DFT results

## WCo₅Pt₆ in #65
r2SCAN + spin-orbit coupling results
orbital moment μ_L of W for spins parallel to the a axis: 0.046 Bohr magnetons
W orbital magnetic moment (spin quantization axis along c): 0.023 Bohr magnetons

## Sc₂Fe₃Al in #166
r2SCAN + spin-orbit coupling results
Fe orbital magnetic moment (spin quantization axis along c): 0.052 Bohr magnetons
orbital moment μ_L of Fe for spins parallel to the a axis: 0.044 Bohr magnetons

## CrMnRh₂ in #123
r2SCAN + spin-orbit coupling results
Cr orbital magnetic moment (spin quantization axis along c): -0.002 Bohr magnetons
Mn orbital magnetic moment (spin quantization axis along c): 0.018 Bohr magnetons
Rh orbital magnetic moment (spin quantization axis along c): 0.006 Bohr magnetons
orbital moment μ_L of Cr for spins parallel to the a axis: 0.009 Bohr magnetons
orbital moment μ_L of Mn for spins parallel to the a axis: 0.021 Bohr magnetons

## ScCrBr₆ in #163
r2SCAN + spin-orbit coupling results
Br orbital magnetic moment (spin quantization axis along c): 0.002 Bohr magnetons
orbital moment μ_L of Br with magnetisation parallel to [1 1̄ 0]: 0.002 Bohr magnetons

## LiFeAs₂O₇ in #5
r2SCAN + spin-orbit coupling results
Fe orbital magnetic moment (spin quantization axis along b): 0.013 Bohr magnetons
orbital moment per Fe atom for M ∥ [1 0 0.92]: 0.014 Bohr magnetons

## Na₂Fe(SO₄)F₃ in #11
r2SCAN + spin-orbit coupling results
orbital moment per Fe atom for M ∥ [−0.53 0 1]: 0.013 Bohr magnetons
orbital moment per Fe atom for M ∥ [1 0 0.55]: 0.013 Bohr magnetons

## CsLiMnTe2 in I-4m2
r2SCAN + spin-orbit coupling results
Mn orbital magnetic moment (spin quantization axis along c): 0.037 Bohr magnetons
orbital moment μ_L of Mn with magnetisation parallel to [1 1̄ 0]: 0.029 Bohr magnetons

## FeCo₂Ir in #123
r2SCAN + spin-orbit coupling results
Fe orbital magnetic moment (spin quantization axis along c): 0.097 Bohr magnetons
Co orbital magnetic moment (spin quantization axis along c): 0.063 Bohr magnetons
Ir orbital magnetic moment (spin quantization axis along c): 0.162 Bohr magnetons
orbital moment μ_L of Fe with magnetisation parallel to [1 1̄ 0]: 0.068 Bohr magnetons
orbital moment μ_L of Co with magnetisation parallel to [1 1̄ 0]: 0.070 Bohr magnetons
orbital moment μ_L of Ir with magnetisation parallel to [1 1̄ 0]: 0.147 Bohr magnetons